Simulation summary

crystal, symmetry, method, splitting of the top two valence bands [eV]
NaErS2O8, P2_1/m, r²SCAN, 0.00
GST-124, Pbam, r2SCAN+rVV10, 0.00